DFT (r2SCAN) predicts that an O atom (bonded to 2 Ga and 1 Zn; 3.16 Å from the defect) at interstitial H (charge -1; as a hydroxyl; nearest metals Zn at 2.4 Å, Zn at 2.6 Å, In at 2.8 Å, In at 2.8 Å and In at 2.9 Å) in non-crystalline InGaZnO4 (remark: not checked against measurements; a learned potential made the glass; it may ionize in a larger cell; metals trap two of the electrons, and in HSE06 such forms are almost never as stable as charge +1; without the cell's charged background, about 0.2 eV higher per unit of positive charge; with the core hole its sign may differ) has an O 1s binding energy shift in the initial-state approximation, relative to the O mean in the pristine film of -0.03 eV and an O 1s binding energy shift without final-state effects, relative to the same atom in the absence of the defect of 0.02 eV.